DFT results

crystal  space group  method  result
Bi4O4ICl3  P4mm  r²SCAN+rVV10  electron density of states mass 0.47 m_e; effective density of conduction states at 300 K 8e+18 per cm³; distance to the next conduction band 0.18 eV; hole mass 0.75 m_e; hole density of states mass 2.4 m_e; effective density of valence states at 300 K 9.1e+19 per cm³
Sr2MgZn4Sn3 intermetallic  P-4m2  r2SCAN  interband ε2 (3 eV) 21; interband ε2 (5 eV) 4.8